Computed values

PBEsol run on CoNiSi4 [P4/mmm], at 1.5 GPa finished: lowest optical phonon at the zone centre (negative if imaginary) = 186.1 cm⁻¹
MACE-MPA-0+D3(BJ) (machine-learned potential) run on Hf2GeSiO8 [R3m] finished: lowest optical phonon at the zone centre (negative if imaginary) = -103.2 cm⁻¹
r2SCAN run on marcasite-type ruthenium diantimonide [Pnnm], ε_biax = -1% in the (001) plane finished: lowest optical phonon at the zone centre (negative if imaginary) = 94.62 cm⁻¹
PBEsol run on Bi2Te3 (bismuth telluride), freestanding sheet, in-plane strain: +2%, biaxial finished: lowest optical phonon at the zone centre (negative if imaginary) = 38.10 cm⁻¹